DFT results

When Cr_Zr in monoclinic ZrO2 (space group P21/c) (charge +1, spin 1/2, about C1 symmetry, nucleus: Zr with 7 O at 2.03 to 2.30 Å, 3.13 Å from the atom with the most spin) is calculated with HSE06 (remark: hardly checked against measurements for such a metal; the isotropic part is numerically unsure by about 3 MHz; the isotropic part lacks core polarization), the principal ⁹¹Zr hyperfine value (smallest in size) is -18.5 MHz, the principal ⁹¹Zr hyperfine value (middle in size) is -19.6 MHz and the principal ⁹¹Zr hyperfine value (largest in size) is -25.0 MHz.
When Ta on Hf's site next to interstitial O in HfZrO4 (space group Pc) (polar orthorhombic phase, Hf and Zr in alternate (001) planes, charge -2, spin 1/2, about C1 symmetry, nucleus: Zr with 7 O at 2.03 to 2.30 Å, 3.42 Å from the atom with the most spin) is calculated with HSE06 (remark: hardly checked against measurements for such a metal; the isotropic part is numerically unsure by about 3 MHz; the isotropic part lacks core polarization), the principal ⁹¹Zr hyperfine value (smallest in size) is -2.60 MHz, the principal ⁹¹Zr hyperfine value (middle in size) is -3.67 MHz and the principal ⁹¹Zr hyperfine value (largest in size) is -4.05 MHz.
When a nearest-neighbor Y_Zr–Al_Si pair in zircon-type ZrSiO4 (charge -1, spin 1/2, about Cs symmetry, nucleus: Zr with 8 O at 2.11 to 2.28 Å, 2.28 Å from the atom with the most spin) is calculated with HSE06 (remark: the isotropic part is numerically unsure by about 3 MHz; the isotropic part lacks core polarization), the principal ⁹¹Zr hyperfine value (smallest in size) is 7.19 MHz, the principal ⁹¹Zr hyperfine value (middle in size) is 7.74 MHz and the principal ⁹¹Zr hyperfine value (largest in size) is 8.66 MHz.